Simulation summary

* Mg₂HgTe₃ [Cc]: HSEsol computed least direct gap 2.04 eV, computed band gap with spin-orbit coupling 1.76 eV, density 5.25 g/cm³, energy above competing phases 10 meV/atom
* M'-LuTaO₄ [P2/c]: r²SCAN+U computed least direct gap 4.96 eV, computed band gap with spin-orbit coupling 4.53 eV